ZrCoRuSn in #216 was studied in DFT-r2SCAN, where its magnitude of ms(Co) with SOC equals 1.47 Bohr magnetons and its magnitude of ms(Ru) with SOC equals 0.21 Bohr magnetons.
CaCrPa2O8 in Cmmm was studied in DFT-r2SCAN, where its magnitude of ms(Cr) with SOC equals 1.70 Bohr magnetons.
Within DFT-r2SCAN, AgCu₂SnF₈ in #12 is found to have a magnitude of ms(Cu) with SOC of 0.43 Bohr magnetons and a net spin moment with SOC of 0.99 μB per formula unit.
Within r2SCAN+U, TlNi2SbO6 in R3 is found to have a magnitude of ms(Ni) with SOC of 1.68 Bohr magnetons.
K₂LaPuO₄ in #10 was studied in DFT-r2SCAN, where its magnitude of ms(Pu) with SOC equals 4.20 Bohr magnetons.
Within r2SCAN+U, RbCr₂HfO₈ in #12 is found to have a magnitude of ms(Cr) with SOC of 0.44 Bohr magnetons and a net spin moment with SOC of 1.00 μB per formula unit.
Within DFT-r2SCAN, Pb4FeSb6S14 in P21/c is found to have a magnitude of ms(Fe) with SOC of 3.36 Bohr magnetons.
Within DFT-r2SCAN, TiVSn in #139 is found to have a magnitude of ms(V) with SOC of 1.54 Bohr magnetons.